Computed values

AuNi5 (space group C2/m), external pressure of 16 GPa; PET-OMat-S (machine-learned potential); V/N 11.2 A^3/atom
Pd3Ag (space group Cmmm); r2SCAN; K0 163 GPa
Cu5Sn (space group C2/m); MACE-MPA-0 (machine-learned potential); V/N 13.6 A^3/atom
C6H2B2Cl2O4 (space group P-1), external pressure of 2 GPa; LDA (remark: doubtful); hole effective mass mh* harmonically averaged over directions 1.572 m_0